Calculated properties

crystal & space group & method & remark & relative energy vs. the P$\bar{3}$m1 polymorph [meV per atom] \\
\hline
NiAs-type MgTe & P63/mmc & r2SCAN+D3(BJ) & - & -46.50 \\
PdAuAl$_{2}$ & C2/m, No. 12 & HSE06 & doubtful: it includes the strain energy of another functional's geometry & -99.81 \\
MoCoGaC & P$\bar{6}$m2, No. 187 & HISS & - & 37.07 \\
Sr3As2 & R-3c & optB86b-vdW & doubtful: it includes the strain energy of another functional's geometry & 41.95 \\
ZnAs2 & I4122 & PBEsol & - & -144.5 \\
SrTiV2O8 & C2/m & LDA & doubtful: it includes the strain energy of another functional's geometry & -9.10 \\
MgIr$_{2}$Sn$_{2}$ & P4/nmm, No. 129 & OFR2 & - & 211.4 \\